Computed values

Q: What does r²SCAN+U, with Eu²⁺ and U = 5 eV give for Eu3SnI8 (space group Pm)?
A: The position of the lowest unoccupied 4f level (r2SCAN+U) is 9.9 eV and the position of the highest occupied 4f level (r2SCAN+U) is -0.4 eV.